Calculated properties

## w-aluminum nitride, aluminum-site titanium (Ti_Al), charge 0, spin 1/2, about Cs symmetry, nucleus: Al with 4 N at 1.86 to 1.90 Å, 3.17 Å from the atom with the most spin, mean of 2 alike
PBEsol on HSE06 geometries results
remark: the isotropic part lacks core polarization
²⁷Al isotropic hyperfine coupling constant: 17.1 MHz
²⁷Al dipolar hyperfine coupling b (A_∥ = a_iso + 2b): 1.14 MHz

## interstitial H near the interface of SiO2 on relaxed Si0.25Ge0.75(001), depth 8.6 Å in Si0.25Ge0.75 from interface 1, 1 Ge + 1 Si neighbours for q = +1, 1 Si for q = -1
HSE06 results
remark: one site in one model; this method missed its lab check; includes rebonding
mass-weighted structural difference between the equilibrium geometries in charge states +1 and -1: 7.9 amu^½ Å

## dissociation of adsorbed (CH3)2NNH2 to adsorbed N(CH3)2 and NH2 on the Ru(0001) surface with NH preadsorbed at a coverage of 9.8 nm⁻², slab cell with a surface area of 1.02 nm²
harmonic transition-state theory on RPBE//rev-vdW-DF2 results
remark: the layer rearranges into a higher form than its reference, and a lower one may exist; any barrier to entering the layer is left out; may be too fast, as any rise to the separated fragments isn't counted
log10 of the reactive sticking probability at 300 °C, assuming no blocking by the layer: -21.1

## amorphous gallium zinc oxide with an atomic Ga:Zn ratio of 2:1, O atom (bonded to 2 Ga and 2 Zn; 2.38 Å from the defect) at an O vacancy holding two H (charge +2; as one H on metal and a hydroxyl; the missing O was bonded to 2 Ga and 2 Zn; nearest metals Ga at 1.7 Å, Ga at 2.3 Å, Zn at 2.4 Å, Zn at 2.5 Å and Ga at 3.5 Å)
r²SCAN results
remark: such values missed their lab check; a learned potential made the glass
C_Q (e²qQ/h) of ¹⁷O: -3.72 MHz
quadrupolar asymmetry: 0.74

## bare monoclinic HfO2(-111), F atom (in F4W; bonded to W; F-W 1.85 Å) of the adsorbed product of the step WF5* → WF4* + F* (earlier: WF6 dissociates at its bond to F), coverage 0.76 per nm²
r²SCAN+rVV10 results
remark: the product may have lower forms
vertical distance above the highest heavy atom of the adsorbate-free surface: 3.0 Å

## am-Ga2O3, O atom (bonded to 3 Ga; 3.38 Å from the defect) at interstitial H (charge -1; as H on metal; nearest metals Ga at 1.6 Å, Ga at 1.9 Å, Ga at 2.9 Å, Ga at 3.0 Å and Ga at 3.4 Å)
HSE06 on r²SCAN geometries results
remark: such values missed their lab check; a learned potential made the glass; usually not the lowest form at this charge; includes a lasting rearrangement of the glass
C_Q (e²qQ/h) of ¹⁷O: 6.41 MHz

## bare Ta(110), surface Ta atom (bonded to H and 10 Ta, and to C and Cl of the adsorbate; 0.1 Å above the adsorbate-free surface's top heavy atom) beside reacted AlMe2Cl (split into C2H5Al (on Ta), H (on Ta) and Cl (on Ta)), coverage 0.81 per nm²
PBEsol ΔSCF on r²SCAN+rVV10 geometries results
remark: its lab check passed, but had no case like this; other products may be lower
Ta 4f7/2 core-level binding energy relative to E_F (calibrated against one experimental peak): 22.37 eV
Ta 4f7/2 binding energy shift relative to the substrate peak: 0.80 eV

## diamond cubic Si (space group Fd-3m), Bi on Si's site next to interstitial C, net spin 0 μB at charge +1 and 1 μB at charge 0, in a metastable form at charge 0
r²SCAN results
remark: such barriers missed their lab check, and real ones can be far lower
activation barrier for capture of a hole at charge 0, Marcus model: 0.15 eV

## ordered Mg0.125Zn0.875Se (space group F-43m, cubic), interstitial sodium atom (Na_i), atomically ordered alloy, growth limit most favourable to defect formation, sodium chemical potential of -1.14 eV measured from the element
r²SCAN with HSE06 band edges + a hydrogenic model with r²SCAN's band mass results
remark: a lower state may be missing; not checked against measurements
energy of formation for net charge 0 with the electron chemical potential at the VBM: 2.00 eV

## Pb2ZrTiO6 (PZT 50/50) (space group R3m, rhombohedral), zirconium-site gold (Au_Zr)
r²SCAN with HSE06 band edges results
remark: a further charge may be stable
highest stable charge state: 1 e
lowest stable net charge: -3 e

## 2-atom Ir cluster on the bare m-WO3(001) surface, lowest-energy isomer identified, without surface reaction
PBEsol results
remark: the same calculation in r2SCAN+rVV10 missed its lab check; an atom lies within the surface
E_b/n relative to isolated adatoms (positive = attractive): 0.32 eV
energy required to detach a single atom from the cluster onto the bare surface as an isolated adatom: 0.64 eV
energy per atom relative to the bulk metal: 3.31 eV
binding energy per atom relative to free atoms (positive = bound): 5.07 eV

## dissociation of adsorbed cyclo[C(CH3)(SiI)CHCHCHCH] into adsorbed cyclo[C(CH3)(Si)CHCHCHCH] and adsorbed I on the Si-terminated ZrSi2(021) slab (axis convention c < a < b)
RPBE//rev-vdW-DF2 results
remark: not checked against measurements
energy change of the surface reaction, each species adsorbed on its own: -1.28 eV

## amorphous As2Se3, reaction As-Se + HCl → As-Cl + H-Se of one molecule with one As-Se bond, at one 2.4 Å bond picked as typical, with the attacked As bonded to 3 Se, and the leaving Se to 1 Se and 1 As at an angle of 97° to the bond
transition-state theory on r²SCAN+rVV10 results
remark: not checked against measurements; a learned potential made the glass; other bonds change too; may be several orders of magnitude too high; the highest of 2 saddles; no tunnelling or back reaction
log10(k/s⁻¹) at 25 °C, with the molecule already next to the bond: -9.2

## h-boron nitride (space group P63/mmc, hexagonal), nitrogen-on-boron antisite complexed with a nitrogen-on-boron antisite (N_B–N_B), defect charge -1, spin quantum number S = 1/2, quasi-C1 symmetry, lattice fixed at experiment
HSE06 results
remark: a lower, rearranged state exists
total spin-up minus spin-down population of the B atoms: 0.13 electrons
total spin-up minus spin-down population of the N atoms: 0.87 electrons

## upward diffusion of subsurface hydrogen at the Al/Ru-terminated (110) facet of RuAl, 1.3 hydrogen atoms nm⁻², deeper (2.15–4.3 Å) to shallow (≤ 2.15 Å) subsurface site, each the most stable in its range, no quantum tunneling
r²SCAN+rVV10 + harmonic transition-state theory on rescaled rev-vdW-DF2 geometries and vibrations results
remark: not checked against measurements; the slab may have a lower magnetic state
log₁₀(k/s⁻¹) at 200 °C: 11.3
log₁₀(k/s⁻¹) at 300 °C: 11.7
log₁₀(k/s⁻¹) at 400 °C: 11.9

## amorphous In-Zn oxide (In:Zn = 1:5), Zn atom (bonded to 4 O; 3.86 Å from the defect) at an O vacancy with one H 4.0 Å away (charge -1; as H on metal; the missing O was bonded to 4 Zn; the metals nearest to the vacant site are In at 1.9 Å, Zn at 2.0 Å, Zn at 2.0 Å, Zn at 2.0 Å and In at 3.2 Å)
r²SCAN results
remark: not checked against measurements; a learned potential made the glass; it may ionize in a larger cell; metals trap two of the electrons, and in HSE06 such forms are almost never as stable as charge +1; without the cell's charged background, about 0.2 eV higher per unit of positive charge; with the core hole its sign may differ
initial-state Zn 1s core-level shift (CLS) from the mean Zn binding energy in the defect-free film: -0.07 eV
Zn 1s binding energy shift without final-state effects, relative to the same atom in the absence of the defect: 0.23 eV

## elementary step Al(CH3CH(CH2)CH3)F2* → CH3CH(CH2)CH3* + AlF2* on Ni2Al3(10-11) with Al termination
rev-vdW-DF2 results
r(Al···C) of the scissile bond in the transition structure: 2.48 Å
transition-state imaginary-mode wavenumber with immobile slab atoms, sign dropped: 29 cm^-1
q_ads(TS), net Bader charge: -1.47 e
ZPVE correction to the forward barrier height: -0.03 eV

## SiO2 on Si0.5Ge0.5(001) biaxially strained to the Si lattice constant, Si atom (bonded to 1 H at 1.57 Å, 2 Si at 2.33 to 2.34 Å and 1 Ge at 2.36 Å; bonded to the added H; 8.8 Å into the Si0.5Ge0.5 from the other interface) at interstitial H (charge +1; 8.3 Å into the Si0.5Ge0.5 from the interface) in a stack
HSE06 ΔSCF results
remark: atoms' shifts narrowly missed their lab check; one small model of the interface; the alloy is an ordered stand-in; the frozen core made Si's shifts 12% too large in test molecules
ΔBE(Si 2p) vs. the interior average of defect-free Si0.5Ge0.5: 0.88 eV

## alpha-aluminum oxide (space group R-3c, rhombohedral), aluminum-site magnesium complexed with aluminum-site yttrium (Mg_Al–Y_Al), charge +1, spin 1, about C1 symmetry, nucleus: O with 2 Al at 1.91 to 1.93 Å, 1 Mg at 2.00 Å, 1 Y at 2.12 Å and 1 O at 2.16 Å, 2.62 Å from the atom with the most spin
HSE06 results
smallest-magnitude principal value of the ¹⁷O hyperfine tensor: -10.2 MHz
intermediate-magnitude principal value of the ¹⁷O hyperfine tensor: -12.3 MHz
largest-magnitude principal value of the ¹⁷O hyperfine tensor: -88.6 MHz
core-polarization contribution to the ¹⁷O isotropic hyperfine coupling constant: 22.1 MHz

## Al interstitial inside the layer of free-standing monolayer 2H-MoSe2
rev-vdW-DF2 results
remark: its charges may be different centres
most stable charge state for E_F at midgap: 0.00 e

## F dopant at the O site of amorphous Ga-Zn-O with cation ratio Ga:Zn = 1:2, first shell of the O site before the defect is introduced: Ga at 1.85 Å, Zn at 1.97, 2.02 and 2.12 Å
HSE06 results
remark: a learned potential made the glass; not checked against measurements; one site in one model
Fermi level, counted upwards from the conduction band minimum, at which the ion takes two electrons and parts into a neutral O vacancy and a distant ion (charge +1): 0.23 eV

## β-Si3N4(0001) with 6.0 NH2 and 6.0 NH per nm², reaction N-H* + Ti(OMe)4 → N-Ti(OMe)3* + MeOH (first ligand exchange), 1.50 nm² cell
RPBE//r²SCAN+rVV10 results
remark: not checked against measurements
adsorption energy E_ads of the reactant (negative = exothermic): 0.75 eV
energy of reaction ΔE_r (reactants and products both separated): 0.91 eV
reaction energy ΔE from non-interacting reactants to adsorbed products, desorption not included: 0.94 eV
E_des of the gas-phase product: -0.03 eV

## pristine Mo(110), N atom (bonded to 2 H and C, and to Mo of the surface) of intact adsorbed MeNH2, surface coverage 0.89 nm⁻²
RPBE ΔSCF on r²SCAN+rVV10 geometries results
remark: not checked against measurements
core-level N 1s binding-energy shift (relative to N bonded to 2 H and C in gaseous MeNH2, after adding the adsorbate-free surface's work function): -0.62 eV

## hydroxylated monoclinic ZrO2(-111), with 4.5 bridging OH per nm², C atom (bonded to H, C and 2 Co) of intact adsorbed dicobalt hexacarbonyl tert-butylacetylene, coverage 0.75 per nm²
r²SCAN ΔSCF on r²SCAN+rVV10 geometries results
remark: not checked against measurements; at best metastable, as a reacted form is lower; less sure, as electrons probably drifted into a level that the hole pulls down
core-level C 1s binding-energy shift (relative to C bonded to H, C and 2 Co in gaseous CCTBA): -0.86 eV
final-state (screening) part of the C 1s shift (relative to C bonded to H, C and 2 Co in gaseous CCTBA): -0.94 eV

## subsurface H_i in CuAl2(001) (θ phase, Al termination), 1.4 hydrogen atoms per nm², in the most stable of the sites lying up to 2.15 Å under the surface
rev-vdW-DF2 results
greatest distance moved by a host atom: 0.18 Å
E_strain(host): 0.27 eV

## atomic nitrogen adsorbed on the Ge(100)-(2×1) surface with one SH and one H per dimer, all SH groups on the same side of the dimer row, coverage 0.78 per nm², reacted: NH2 (with H2 from the surface, on Ge)
RPBE-D3//r²SCAN+rVV10 results
remark: not checked against measurements; other products may be lower
E_ads for reactive adsorption from the gas phase (negative if exothermic): -4.75 eV

## reaction Ni(CH2CHCH2)(Cp)* → Ni(CH2CHCH)(Cp)* + H* on Si-terminated NiSi2(111) precovered with 15.6 Ni per nm², slab cell with a surface area of 1.15 nm²
RPBE//rev-vdW-DF2 results
remark: it binds differently on the clean surface
change in apparent activation energy relative to the clean surface, both measured from the gas phase: -0.15 eV

## hydroxylated wz-ZnO(0001) (5.6 μ-OH nm⁻²), C atom (bonded to H and 2 C) of intact adsorbed hexafluoroacetylacetone (enol), surface coverage 0.92 nm⁻²
r²SCAN ΔSCF on r²SCAN+rVV10 geometries results
remark: not checked against measurements; the slab has an unscreened polarization field; a bond of the surface opens
C 1s core-level shift relative to C bonded to H and 2 C in gas-phase Hhfac: -4.43 eV
initial-state part of the C 1s shift (relative to C bonded to H and 2 C in gaseous Hhfac): -2.85 eV
final-state (screening) part of the C 1s shift (relative to C bonded to H and 2 C in gaseous Hhfac): -1.58 eV

## strontium-doped wurtzite Zn0.67Mg0.33O (16.7% of cation sites), fully relaxed Zn24Mg16Sr8O48 supercell, one special quasi-random structure
r²SCAN+rVV10 results
mean Born effective charge of oxygen at right angles to the c axis: -2.01 e
average cc component of the Born effective charge tensor of O: -2.07 e

## 2H-molybdenum disulphide (space group P63/mmc, hexagonal), sulfur-site chlorine complexed with molybdenum-site rhenium (Cl_S–Re_Mo), 2H polytype, at the measured lattice, charge 0, atom: Re with 5 S at 2.31 to 2.38 Å, part of the defect
r²SCAN results
ground-state q_Bader(Re): 0.85 e

## [Hg(C5H7O2)(H2O)3]⁺ in aqueous solution, roughly seesaw, singlet, ligand bound by 1 C; ligand, in any protonation state: acetylacetonate
B3LYP-D4/C-PCM with no outer waters results
r(O–H) for the most positive H: 0.974 Å
ZPVE: 478.4 kJ/mol
CN of Hg: 4

## gaseous Hf(CH2SiMe3)Cl3, name: trichloro(trimethylsilylmethyl)hafnium
binary-encounter-Bethe (BEB) theory on G0W0 levels//ωB97X-D3(BJ) results
remark: not checked against measurements
peak electron-impact TICS: 30.3 Å²
electron energy E_max at peak ionization cross section: 68 eV